## F grain-boundary diffusion in fcc Ir along the Σ5 (210)[001] symmetric tilt boundary
DFT-PBEsol results
remark: the same calculation in r2SCAN missed its lab check
vacancy-mediated migration barrier of substitutional F on Ir sites along [001], as an F–vacancy pair: 1.88 eV
vacancy-mediated migration barrier of substitutional F on Ir sites along [1$\bar{2}$0], as an F–vacancy pair: 2.08 eV
diffusion barrier of interstitial F along [001]: 1.17 eV
diffusion barrier of interstitial F along [1$\bar{2}$0]: 1.25 eV